Computed values

- reconstructed amorphous Si3N4 with NH2 and NH, plus 3.4 HF per nm², recoil ejection of Si from the surface, kick along the outward normal to the Si atom and not to its ligands, which has 3 Si-N and 1 Si-F bonds to the surface or its ligands and lies 2.02 Å below the highest atom, 1.16 nm² cell at 0 K, one trajectory after a recoil of 19.0 eV: r2SCAN molecular dynamics (remark: a learned potential made the glass) outgoing polar angle θ_out of SiF at the point of escape 28 degrees, translational kinetic energy of SiF parallel to the surface at the moment of escape 0.31 eV, kinetic energy of the SiF group about its centre of mass as it comes free 0.33 eV, instantaneous kinetic energy of the substrate atoms as the SiF breaks clear 2.74 eV, displacement of the most displaced slab atom as the departing SiF clears the surface 1.49 Å
- (-111) surface of monoclinic ZrO2, originally clean, then Br-substituted (O replaced by 2 Br, 6.8 per nm²), recoil ejection of ZrBr3 from the surface, ZrBr3 launched as a whole with 2.348 eV along the outward normal, its Zr having 3 bonds to surface Br and lying 2.12 Å below the outermost atom, 1.33 nm² surface cell, T = 0 K, single trajectory: r2SCAN molecular dynamics (remark: may be off, as the trajectory didn't conserve energy well) outgoing polar angle θ_out of ZrBr4 at the point of escape 53 degrees, translational kinetic energy of ZrBr4 parallel to the surface at the moment of escape 0.32 eV, kinetic energy of the ZrBr4 group about its centre of mass as it comes free 0.19 eV, instantaneous kinetic energy of the substrate atoms as the ZrBr4 breaks clear 0.99 eV, displacement of the most displaced slab atom as the departing ZrBr4 clears the surface 1.38 Å